DFT results

At the PBEsol level, a neutral N monovacancy (VN) (site 3 of 8) in Sn3Al2Zn3N8 [#6] (cell size N_atoms = 32) shows a density of electronic states g(E) within roughly 0.4 eV on either side of the Fermi level of 0.145 states/eV per atom.
At the PBEsol+SOC level, MnAuCuAl [F-43m] shows a calculated band-gap energy of 0.00 eV.
According to optB88-vdW, a Ga atom occupying an As lattice site (GaAs) in Pd5ScAs [#123] (1 out of 4) (remark: doubtful: it includes the strain energy of another functional's geometry) has a substitution energy E_sub of -0.73 eV.
At the mBEEF level, Ge5Si4C [#160] shows a density of electronic states g(E) within roughly 0.2 eV on either side of the Fermi level of 0.039 states/eV per atom.